r2SCAN+rVV10 gives C5H6OS (P212121) a magnitude of the S quadrupole coupling constant of 27.6 MHz and a highest zero-field quadrupole resonance frequency of the S nuclei of 14.4 MHz.

r2SCAN with spin–orbit coupling predicts that KB4O6F (Cc) has a valence-band spin splitting of 2 meV and a conduction band spin-splitting energy of 0.00 meV.